{"compound": "MnZr2Hf6", "space_group": "No. 189", "system": "Va_{Hf}^0 center (14-fold site), 27-atom cell", "method": "r2SCAN meta-GGA", "density of states within about 0.4 eV of the Fermi level [states/eV per atom]": 1.116}